Simulation summary

At the DD-RSH-CAM level, BeB2C2 (Cc) shows a theoretical DD-RSH-CAM minimum direct gap minus fundamental gap of 0.17 eV.